- cassiterite (tin(IV) oxide), N_O, charge +3, spin 1, about C1 symmetry, nucleus: Sn with 6 O at 1.98 to 2.31 Å, 2.99 Å from the atom with the most spin: r2SCAN on HSE06 geometries (remark: this charge is never the stable one; the isotropic part lacks core polarization) isotropic ¹¹⁹Sn hyperfine coupling constant A_iso -91.7 MHz, axial hyperfine parameter b(¹¹⁹Sn) in A∥ = a + 2b -9.18 MHz